formula & case & functional & remark & result \\
\hline
pristine bixbyite Y$_{2}$O$_{3}$(111) surface & ligand transfer O* + SO2Cl2 → O-SO2Cl* + Cl*, which hands Cl to a top Y atom (originally bonded to 5 O), 1.94 nm² supercell & transition-state theory on HSE06-D3(BJ)//r²SCAN+rVV10 & not checked against measurements; a barrierless path may exist; a higher saddle may lie on the way; the saddle covers only a later part of the step & log10 of the unimolecular rate constant in s⁻¹ at 150 °C, adsorbed state to transition state 8.9; log10 of the unimolecular rate constant in s⁻¹ at 250 °C, adsorbed state to transition state 9.6; log10 of the unimolecular rate constant in s⁻¹ at 350 °C, adsorbed state to transition state 10.2 \\
reaction Ni(tmeda)Cl2(g) + 1/2 CH3OH(g) → Ni(s) + tmeda(g) + 1/2 CO(g) + 2 HCl(g) & tmeda: tetramethylethylenediamine & optB88-vdW//rev-vdW-DF2 & this method missed its lab check, putting depositions too far uphill & ΔE$_{el}$ for the reaction 1.58 eV; Δ$_{r}$G at 200 °C, p$_{i}$ = 1 bar for every gas -0.23 eV; Δ$_{r}$G at 300 °C, p$_{i}$ = 1 bar for every gas -0.54 eV; Δ$_{r}$G at 400 °C, p$_{i}$ = 1 bar for every gas -0.85 eV \\